Calculated properties

| crystal | symmetry | method | result | measured |
|---|---|---|---|---|
| Cs$_2$PuI$_4$Br$_2$ | C2/m | r2SCAN+U | energy above the ground-state hull 37 meV atom⁻¹; ρ$_{calc}$ 4.84 g/cm³ | - |
| copper divanadate | C2/c | r2SCAN | energy above the ground-state hull 54 meV atom⁻¹; E$_{coh}$ 5.20 eV atom⁻¹; ρ$_{calc}$ 4.26 g/cm³ | density = 3.86 g/cm³ (β (ziesite), measured specific gravity, synthetic) |